DFT results

r2SCAN on PBEsol geometries gives N on an interstitial site at the 90° (edge) 1/2⟨111⟩ dislocation in Mo (molybdenum) (Im-3m, #229) (Burgers vector 1/2⟨111⟩, line along ⟨112⟩, glide plane (110), one defect per 7.7 Å of line) (remark: this method missed its lab check in other metals) a defect–dislocation binding energy, positive for attraction of 1.65 eV.
transition-state theory on optB88-vdW//r2SCAN+rVV10 (no better than guessing on published processes) gives the initial uptake of HfCl4 after the inhibitor acetic acid (100 Pa; a full layer wherever it stays) on bare W(110) vs. amorphous Si3N4, NH2 and NH densities 4.3 and 4.3 nm⁻² (precursor at 10 Pa) (remark: r2SCAN+rVV10 missed its lab check on sticking probabilities; first steps on ideal surfaces, not a film's selectivity; one patch of a glass that a learned potential made; the limits are for a further step that takes 1 s or no time; the slab has a lower form; this approach missed its lab check on selectivity; uptake on Si3N4 may be too high; uptake on W(110) is rough) a lower bound on the uptake rate on W(110) relative to that on Si3N4 at 150 °C, as log10 of -23.3, a lower bound on the uptake rate on W(110) relative to that on Si3N4 at 250 °C, as log10 of -22.2, a lower bound on the uptake rate on W(110) relative to that on Si3N4 at 350 °C, as log10 of -21.5, a log10(uptake rate on W(110) / uptake rate on Si3N4) at 150 °C, upper limit of -16.0, a log10(uptake rate on W(110) / uptake rate on Si3N4) at 250 °C, upper limit of -6.1 and a log10(uptake rate on W(110) / uptake rate on Si3N4) at 350 °C, upper limit of -5.2.